Calculated properties

Calculations on gaseous SiF3(OAc) (name: (acetato)trifluorosilane) with G0W0@ωB97X-D3(BJ)//ωB97X-D3(BJ) (remark: not checked against measurements) yield an electron binding energy of occupied level 16, numbered downward from the highest with degenerate levels taken together of 21.5 eV, an electron binding energy of occupied level 17, numbered downward from the highest with degenerate levels taken together of 25.2 eV, an electron binding energy of occupied level 18, numbered downward from the highest with degenerate levels taken together of 32.1 eV, an electron binding energy of occupied level 19, numbered downward from the highest with degenerate levels taken together of 34.6 eV, an electron binding energy of occupied level 20, numbered downward from the highest with degenerate levels taken together of 38.4 eV and an electron binding energy of occupied level 21, numbered downward from the highest with degenerate levels taken together of 39.0 eV.